According to HSE06 (relaxed in HSE06), Cl interstitial in 1:3:6 (In:Ga:Zn) amorphous In-Ga-Zn oxide (remark: a learned potential made the glass; not checked against measurements; a lower hop is often missed; one hop doesn't show how mobile it is) has a std. dev. over sites of the minimum single-hop Cl migration energy, charge state -1 of 0.28 eV.
At the r²SCAN level, interstitial hydrogen in amorphous indium magnesium oxide (In:Mg = 5:1) (remark: a learned potential made the glass; not checked against measurements) shows a σ over sites of the lowest single-hop barrier, proton hopping to another O, charge +1 of 0.17 eV.
According to r²SCAN, O interstitial in 2:1:1 (In:Ga:Zn) amorphous In-Ga-Zn oxide (remark: a learned potential made the glass; not checked against measurements; it may sooner change its charge at most sites; a lower hop is often missed) has a standard deviation over sites of the lowest single-hop barrier (charge -2, the spare oxide ion moves on) of 0.31 eV and a standard deviation over sites of the lowest single-hop barrier (charge 0, the O-O bond passes to another pair of O) of 0.25 eV.
At the HSE06 level, interstitial F in amorphous InGaZnO4 of low density (5.53 g/cm³) (remark: a learned potential made the glass; not checked against measurements; a lower hop is often missed; one hop doesn't show how mobile it is) shows a std. dev. over sites of the minimum single-hop F migration energy, charge state -1 of 0.46 eV.
At the HSE06 level, interstitial hydrogen in amorphous indium germanium oxide (In:Ge = 5:1) (remark: a learned potential made the glass; not checked against measurements; only 5 of 18 sites gave a value; in r2SCAN it would probably ionise first at some sites) shows a σ over sites of the lowest single-hop barrier for metal-bonded H to hydroxyl, charge -1 of 0.28 eV.
According to HISS, Cl occupying the oxygen site in amorphous 3:1:1 In-Ga-Zn oxide (remark: a learned potential made the glass; not checked against measurements; a lower hop is often missed; one hop doesn't show how mobile it is) has a std. dev. over sites of the minimum single-hop Cl migration energy, charge state +1 of 0.86 eV.
According to DD-PBE0, O-vacancy defect in an a-Sn-Zn-O film composition of Sn:Zn = 1:2 (atomic) (remark: a learned potential made the glass; not checked against measurements) has a std. dev. over sites of the lowest single-hop barrier for the vacancy to move, charge +2 of 0.35 eV.
At the HSE06 level, an O vacancy in amorphous In-Ga-Sn-Zn oxide (In:Ga:Sn:Zn = 2:1:1:2) (remark: a learned potential made the glass; not checked against measurements) shows a std. dev. over sites of the lowest single-hop barrier for the vacancy to move, charge +2 of 0.34 eV.
According to DD-PBE0, an O vacancy in amorphous In-Si oxide (In:Si = 5:1) (remark: a learned potential made the glass; not checked against measurements) has a std. dev. over sites of the lowest single-hop barrier for the vacancy to move, charge +2 of 0.44 eV.
At the DD-PBE0 level, H interstitial in amorphous In2O3 (remark: a learned potential made the glass; not checked against measurements; in r2SCAN it would probably ionise first at some sites; a larger cell would probably lower r2SCAN's barrier at some sites) shows a std. dev. of the lowest single-hop energy barrier over sites, H migration among metal sites, charge state -1 of 0.35 eV.
At the r²SCAN level, the Cl_O defect in a-In-Zn-O (In/Zn = 1/1) (remark: a learned potential made the glass; not checked against measurements; a lower hop is often missed; one hop doesn't show how mobile it is) shows a std. dev. over sites of the minimum single-hop Cl migration energy, charge state +1 of 0.46 eV.
According to DD-PBE0, an H-occupied O vacancy in amorphous Ga-Sn oxide with Ga:Sn = 1:1 (remark: a learned potential made the glass; not checked against measurements) has a σ over sites of the lowest single-hop barrier for metal-bonded H to hydroxyl, charge +1 of 0.22 eV.
According to HISS, F on O's site in amorphous In-Ga-Zn oxide (In:Ga:Zn = 1:1:4) (remark: a learned potential made the glass; not checked against measurements; a lower hop is often missed; one hop doesn't show how mobile it is) has a std. dev. over sites of the minimum single-hop F migration energy, charge state +1 of 0.73 eV.
According to HSE06, interstitial hydrogen in amorphous indium tungsten oxide (In:W = 14:1) (remark: a learned potential made the glass; not checked against measurements) has a σ over sites of the lowest single-hop barrier, proton hopping to another O, charge +1 of 0.24 eV.
At the HSE06 (relaxed in HSE06) level, interstitial O in amorphous Ga2O3 (remark: a learned potential made the glass; not checked against measurements; a lower hop is often missed) shows a standard deviation over sites of the lowest single-hop barrier (charge -2, the spare oxide ion moves on) of 0.42 eV.
According to DD-PBE0, H interstitial in 3:1:2 (In:Sn:Zn) amorphous In-Sn-Zn oxide (remark: a learned potential made the glass; not checked against measurements; in r2SCAN it would probably ionise first at some sites; a larger cell would probably lower r2SCAN's barrier at some sites) has a std. dev. of the lowest single-hop energy barrier over sites, H migration among metal sites, charge state -1 of 0.53 eV.